{"compound": "bare Cu(111)", "system": "ordered monolayer of the thiol C12H23F3S (R-SH → RS* + ½ H2, R = 12,12,12-trifluorododecyl), 3.04 molecules per nm², 1 per cell", "method": "rev-vdW-DF2", "remark": "this kind of calculation missed its lab check; without the metal adatoms that real thiolates bind", "monolayer thickness (from the uncoated surface's top atom to the molecules', not counting H) [Å]": 10.8}
{"compound": "hydroxylated α-Al2O3(0001) (15.3 bridging OH/nm²)", "system": "ordered monolayer of the silanetriol C4H12O3Si (O-H* + R-Si(OH)3 → O-Si(OH)2R* + H2O, R = butyl), surface density 3.41 molecules per nm², 2 in each cell", "method": "rev-vdW-DF2", "remark": "this kind of calculation missed its lab check; the silanes aren't cross-linked", "monolayer thickness (from the uncoated surface's top atom to the molecules', not counting H) [Å]": 6.5}